Calculated properties

r2SCAN with HSE06 band edges predicts that K_Ba in Ba4Hf3O10 (I4/mmm) (atomic position 4e: 0, 0, 0.3) has a trap level E_t − E_v (1-/0) of 0.70 eV and a trap depth E_c − E_t (1-/0) of 4.49 eV. r²SCAN gives a LaGaOS2(0 1 1) slab (Pbcm) (outermost layer GaS, subsurface La, from the bulk band edges) an ionization energy of 5.4 eV. r²SCAN predicts that a TbRh2Si2(1 0 3) slab (I4/mmm) (outermost layer Rh, subsurface Si) has a γ_surf of 1.7 J/m². r2SCAN with HSE06 band edges predicts that Er_Ta in beta-TaON (P21/c) has a 300 K emission peak width (FWHM) for capture of a CBM electron by the +2 charge state of 0.59 eV. r2SCAN with HSE06 band edges predicts that interstitial N in Sr2TaN3 (Cmc21) (in the growth that favours it most) has an E_f(q = +1, E_F = E_VBM) of 2.50 eV, an E_f(q = 0, E_F = E_VBM) of 2.28 eV, an E_f(q = -1, E_F = E_VBM) of 4.28 eV and an E_f(q = -3, E_F = E_VBM) of 11.08 eV. r2SCAN+rVV10 with HSE06 band edges gives S_Se in Ba2TeSe2 (I4/mmm) (in the growth regime where the defect forms most readily) (remark: further charges may be stable) a formation energy (E_F = E_g/2) of 0.08 eV. r²SCAN gives an orthorhombic SrCuO2(1 1 1) slab (outermost layer O, subsurface Cu) a m_loc of the uppermost Cu sites of 0.27 Bohr magnetons. r2SCAN+rVV10 with HSE06 band edges predicts that Te on I's site in Tb7RhI12 (R-3) (site 18f at 0.05 0.18 0.84, in the growth that favours it most) (remark: further charges may be stable) has a formation energy (E_F = E_g/2) of 0.45 eV. r2SCAN+rVV10 with HSE06 band edges predicts that Al_Te in TeO2 (C2/c) (in the growth regime where the defect forms most readily) (remark: further charges may be stable) has a formation energy (E_F = E_g/2) of 2.44 eV. HSE gives Cl_Se in OsSbSe (P21/c) (remark: further charges may be stable) a trap level E_t − E_v (0/1+) of 0.98 eV, a trap depth E_c − E_t (0/1+) of 0.81 eV, a trap level E_t − E_v (1-/0) of 1.16 eV and a trap depth E_c − E_t (1-/0) of 0.63 eV. r2SCAN+rVV10 predicts that Ag2InAlTe4 (I-4) has a hull distance of 0.0 meV/atom, an atomization energy per atom of 3.20 eV/atom, a crystal density of 5.66 g/cc and a formation enthalpy with spin-orbit coupling of -0.353 eV/atom. r2SCAN with HSE06 band edges gives Na_Lu in NaLuS2 (R-3m) (remark: further charges may be stable) a trap level E_t − E_v (2-/1-) of 0.80 eV and a trap depth E_c − E_t (2-/1-) of 2.48 eV.